DFT results

Formula	Space group	System	Method	Remark	E_vac − E_VBM [eV]
PbZnTe2	P3m1	2D form, N = 2 layers	r2SCAN	doubtful	5.4